First-principles data

MACE-MPA-0 (machine-learned potential) run on BiTaK2O6 (No. 38) finished: atomic volume = 14.5 Å^3/atom
SevenNet-0 (machine-learned potential) run on Ta5Hf2C7 (No. 139), +3% uniaxial strain along [110] finished: atomic volume = 11.8 Å^3/atom
r2SCAN run on ZrHf3O8 (No. 1) finished: atomic volume = 11.1 Å^3/atom
MACE-MPA-0 (machine-learned potential) run on Zn3PSb (Pmm2), -2.4% biaxial strain in the (001) plane finished: atomic volume = 21.6 Å^3/atom